Simulation summary

C22H15Br2O6P in P1
functional: rVV10
bulk elastic modulus: 14 GPa